First-principles data

We ran HSE06 on gold on the yttrium site (AuY) in cubic Y2O3 in Ia-3 (Wyckoff position 24d, coordinated by 6 O at an average distance of 2.28 Å) (remark: a further charge may be stable) and found that its lowest stable charge state is -2 e.
When rhenium on the silicon site (ReSi) in alpha-Si3N4 (Wyckoff position 6c, coordinated by 4 N at an average distance of 1.74 Å) is calculated with HSE06 (remark: a charge may not be stable; the carriers may be the host's own), the lowest stable charge state is -5 e.
We ran DD-RSH-CAM on silver on the silicon site (AgSi) in 4H-SiC in P6_3mc (Wyckoff 2b site, 4-fold coordinated by C, mean neighbour distance 1.89 Å) and found that its lowest stable charge state is -3 e.
We ran DD-RSH-CAM on boron on the nitrogen site (BN) in Si2CN4 in Aea2 (Wyckoff 8b site, 1-fold coordinated by C, mean neighbour distance 1.21 Å) (remark: the carriers may be the host's own; a charge may not be stable) and found that its lowest stable charge state is -2 e.
We ran HSE06 on a substitutional selenium dopant (SeGe) in Ge (remark: a further charge may be stable; this method missed its lab check) and found that its lowest stable charge state is 0.00 e.
When manganese in an interstitial position (Mn_i) in hexagonal BN is calculated with HSE06 (remark: a lower state may be missing; a further charge may be stable; a charge may not be stable; this method missed its lab check), the lowest stable charge state is -1 e.
We ran DD-RSH-CAM on yttrium on the zirconium site (YZr) in ordered Hf0.5Zr0.5O2 in Cmmm (remark: a lower state may be missing; a further charge may be stable; this method missed its lab check) and found that its lowest stable charge state is -1 e.
We ran r²SCAN with HSE06 band edges on palladium on the germanium site (PdGe) in ordered Ge0.25Si0.75 in P-4m2 (ordered alloy) (remark: a charge may not be stable; this method missed its lab check) and found that its lowest stable charge state is -1 e.
We ran r²SCAN+rVV10 with HSE06 band edges on La on Mo's site in 2H-MoS2 in P63/mmc (remark: a charge may not be stable; this method missed its lab check) and found that its lowest stable charge state is -3 e.
When interstitial Zn in zinc-blende GeSi in F-43m is calculated with DD-RSH-CAM (remark: a lower state may be missing; a further charge may be stable; this method missed its lab check), the lowest stable charge state is 0.00 e.
We ran DD-RSH-CAM on molybdenum in an interstitial position (Mo_i) in trigonal Te (remark: a lower state may be missing; this method missed its lab check) and found that its lowest stable charge state is 0.00 e.
We ran DD-RSH-CAM on vanadium (V, which isn't a vacancy) on Zr's site in ZrO2 in Pca21 (remark: a charge may not be stable; the carriers may be the host's own; this method missed its lab check) and found that its lowest stable charge state is -3 e.